DFT results

[DFT-LDA] L12 Ni₃Fe (No. 221) (remark: doubtful: it includes the strain energy of another functional's geometry): energy difference ΔE with respect to the R3̄m phase = -64.08 meV per atom
[DFT-LDA] ordered Sn₀.₅Ge₀.₅ (No. 194) (remark: doubtful: it includes the strain energy of another functional's geometry): energy difference ΔE with respect to the R3̄m phase = 41.43 meV per atom
[revTPSS] HfZrO4 (P21/c) (remark: doubtful: it includes the strain energy of another functional's geometry): energy difference ΔE with respect to the R3̄m phase = 11.19 meV per atom
[PET-OMat-S (machine-learned potential)] simple cubic elemental bismuth: energy difference ΔE with respect to the R3̄m phase = 53.10 meV per atom
[DFT-LDA] graphite (carbon) (No. 194) (remark: doubtful: it includes the strain energy of another functional's geometry): energy difference ΔE with respect to the R3̄m phase = -0.67 meV per atom
[GFN1-xTB (tight binding)] ordered In₀.₅Ga₀.₅N (No. 122): energy difference ΔE with respect to the R3̄m phase = -263.8 meV per atom
[GGA-PBEsol] HfSnSe4 (I41/a): energy difference ΔE with respect to the R3̄m phase = -74.38 meV per atom
[GGA-PBEsol] silver bismuth sulphide (AgBiS₂) (No. 141): energy difference ΔE with respect to the R3̄m phase = 40.26 meV per atom
[GGA-PBE] elemental antimony (Sb) (No. 194) (remark: doubtful: it includes the strain energy of another functional's geometry): energy difference ΔE with respect to the R3̄m phase = 153.3 meV per atom
[GGA-PBEsol] ordered Hf₀.₅Zr₀.₅Se₂ (No. 65): energy difference ΔE with respect to the R3̄m phase = -116.6 meV per atom
[GGA-PBEsol] sodium cobalt oxide (NaCoO₂) (No. 164): energy difference ΔE with respect to the R3̄m phase = 49.14 meV per atom
[r²SCAN] CdCl2 (P-4m2) (remark: doubtful: it includes the strain energy of another functional's geometry): energy difference ΔE with respect to the R3̄m phase = 93.01 meV per atom
[r²SCAN] ordered Mg₀.₇₅Zn₀.₂₅O (No. 221) (remark: doubtful: it includes the strain energy of another functional's geometry): energy difference ΔE with respect to the R3̄m phase = -2.72 meV per atom
[GGA-PBE] AlB2-type calcium disilicide (No. 191) (remark: doubtful: it includes the strain energy of another functional's geometry): energy difference ΔE with respect to the R3̄m phase = 81.77 meV per atom